Crystal, Symmetry, System, Method, Surface energy per unit area [J m⁻²], experimental value
K2PtCl6-type Cl6Rb2Zr(111) surface, -, "RbCl3-terminated, with Zr beneath", r²SCAN+rVV10, 0.15, -
SrSi6, Cmcm, "(001) surface, ending in half a plane of Sr over Si", DFT (r2SCAN), 0.71, -
CdZnS2, P-4m2, "(112) surface, ending in S over CdZn", DFT (r2SCAN), 0.48, -
EuPdGa3, Cmcm, "(001) surface, ending in half a plane of Ga over EuPdGa", DFT (r2SCAN), 1.17, -
MoO4Sr2(100) surface, Pbca, "terminated by half a layer of O, with Sr2MoO2 beneath", r²SCAN+U, 1.04, -
BaO5Sr2Ti(001) surface, Immm, "Sr-terminated, with 2 O beneath", DFT (r2SCAN), 1.09, -
Hf2NbIn, P4/mmm, "(100) surface, ending in half a plane of Hf over NbIn", DFT (r2SCAN), 2.10, -
La2O11Te4(101) surface, C2/c, "Te-terminated, with O beneath", DFT (r2SCAN), 0.34, -
CoPu3(021) surface, Cmcm, "Pu-terminated, with PuCo beneath", DFT (r2SCAN), 1.17, -
Bi3S2Se2(20-1) surface, C2/m, "BiSe-terminated, with S beneath", r²SCAN+rVV10, 0.29, -
KSb2Se4, P-1, "(10-1) surface, ending in K over Se", r²SCAN+rVV10, 0.24, -
AgAu3Zn2(100) surface, Cmmm, "AgAu3Zn2-terminated, with AgAu3Zn2 beneath", DFT (r2SCAN), 0.86, -
double perovskite Ba2NaO6Re(111) surface, -, "terminated by half a layer of Na, with Ba beneath", DFT (r2SCAN), 0.74, -
Nb4O5, P42/nmc, "(100) surface, ending in NbO2 over Nb2O", DFT (r2SCAN), 2.21, -
gamma-O5Ti3(001) surface, -, "terminated by half a layer of Ti, with O, O, Ti and O beneath", DFT (r2SCAN), 1.32, -
ordered Ba0.5Ca0.5O2(110) surface, P-1, "O-terminated, with O and BaCa beneath", DFT (r2SCAN), 0.36, -
MnSiY(001) surface, P4/nmm, "Y-terminated, with Si beneath", DFT (r2SCAN), 1.06, -
Bi2CaMn(001) surface, P4/nmm, "terminated by half a layer of Bi, with Ca beneath", r²SCAN+rVV10, 0.88, -
CrSi2V5(001) surface, P-4m2, "terminated by half a layer of V, with V2Si beneath", DFT (r2SCAN), 2.63, -
Ir2YZr3(010) surface, Pmc21, "Y-terminated, with ZrIr beneath", DFT (r2SCAN), 1.41, -
Ni5Sb2(100) surface, C2/m, "terminated by half a layer of Ni, with NiSb, NiSb, 2 Ni and 2 Ni beneath", DFT (r2SCAN), 1.35, -
HP2-SiS2, P21/c, "(100) surface, ending in half a plane of Si over 0.5 S (out of 2 S), 1.5 S (out of 2 S), half a plane of Si and S", DFT (r2SCAN), 0.46, -
Sr2ZnBiN, P21/m, "(100) surface, ending in N over 2 Sr", r²SCAN+rVV10, 0.72, -
O2Ti-B(010) surface, -, "O2Ti-terminated, with O2Ti beneath", DFT (r2SCAN), 0.91, "O2Ti (rutile, P42/mnm): mean surface energy = 2.2 J/m² (surface enthalpy)"